At the r2SCAN meta-GGA level, Co2ZrSc in Cmmm (remark: doubtful: two programs disagree under PBEsol) shows a magnetization M of 0.30 μ_B/atom.